First-principles data

Crystal & System & Functional & Mean Z* of Sc [e] & Mean Z* of Hf [e] & Mean Z* of P [e] & Mean Z* of O [e] \\
\hline
polar Pca2₁ HfO₂ with cation-site fractions of 3.12% Sc and 3.12% P & unstressed, disorder represented by a single Hf₃₀ScPO₆₄ quasirandom cell & r²SCAN+rVV10 & 3.99 & 5.19 & 4.14 & -2.56 \\